Computed values

DFT-HSE06 gives Ba2La2O5 (Pnma) a magnetic moment per atom of 0.0 μB per atom.
DFT-r2SCAN predicts that Heusler Ru2MnSi has a mass per unit volume of 9.31 g/cm³, an energy above the convex hull of competing phases of -114 meV/atom, a cohesive energy per atom of 5.68 eV atom⁻¹ and a D(E_F) of 0.49 per eV per atom.
DFT-HSE06 predicts that AuBiSb (C2) has a calculated E_gap of 0.0 eV.
DFT-PBEsol gives a (210)-oriented KSrTa2O6 surface (P4/mmm) a surface energy σ of 1.3 J/m².
DFT-r2SCAN gives BaSr7Ti8O24 (Pm-3m) a modulus of rigidity of 120 GPa and a Young's modulus of 298 GPa.
DFT-r2SCAN predicts that Ge2OsSi21O48 (C2) has a ΔE_f of -2.8 eV atom⁻¹.
RPBE predicts that La8Sn5Bi (I-4) has an adsorption energy of atomic nitrogen at the GGA-RPBE level of -2.57 eV.
DFT-HSE06 gives CuAlOSe (P4/nmm) a calculated minimum direct energy gap of 0.81 eV and a calculated E_g^SOC of 0.60 eV.